Formula  Symmetry  System  Theory  Remark  EA [eV]  experiment
monoclinic GaAl₄P₄As(010) surface  Cm  7.8 Å film  DFT-HSE06  -  4.08  -
orthorhombic Pb₄S₃Se(100) surface  Pmmn  10.5 Å film  optB86b-vdW  -  4.49  -
orthorhombic BaY₂NiO₅ (barium yttrium nickel oxide)  Immm  (100)-oriented surface, 7.5 Å film  DFT-PBEsol  not the ground state  2.85  -
ZnSe  R3m  (11-20) surface, 8.0 Å film  HSEsol  -  3.41  ZnSe (F-43m): electron affinity = 3.9 eV
MgCdZnSe3  P63mc  (10-10) surface, 3.6 Å film  HISS  -  3.08  -
ZrTaO4  P21/c  (001) surface, 10.5 Å film  DFT-HSE06  -  3.32  -
tetragonal vanadium nitride (VN)  I4₁md  (110)-oriented surface, 4.7 Å film  r²SCAN+rVV10  -  3.14  -
monoclinic magnesium germanium nitride (MgGeN₂)  P2₁/c  (001)-oriented surface, 8.3 Å film  DFT-r2SCAN  -  3.77  -
monoclinic Sb₄STe₅  Cm  atomically thin sheet, 1 layer  HSE06+D3  doubtful  4.09  -
monoclinic Mo₂SSe₂Te  Cm  atomically thin sheet, 1 layer  MGGAC  doubtful  4.32  -
rhombohedral CdHg₄Se₂Te₃(112̄0) surface  R3m  9.0 Å film  HSE12s  doubtful: the cells may differ in a second way, such as a distortion that only some of them made, so their differences needn't come from the stated change  4.23  -
orthorhombic InSbSe₃  Cmc2₁  atomically thin sheet, 2 layers  TM  -  4.62  -
orthorhombic lithium sulfide (Li₂S)  Pnma  (010)-oriented surface, 3.8 Å film  DFT-PBEsol  -  1.66  -
trigonal Rb₂AgRhCl₆ (rubidium silver rhodium chloride)  P3̄m1  (112̄0)-oriented surface, 10.4 Å film  DFT (LDA)  -  4.63  -
monoclinic NaVF₄ (sodium vanadium fluoride)  P2₁/c  (001)-oriented surface, 3.7 Å film  DFT-PBEsol  -  3.13  -
LaVNiP2  I-4m2  (100) surface, 3.8 Å film  DFT-HSE06  -  3.23  -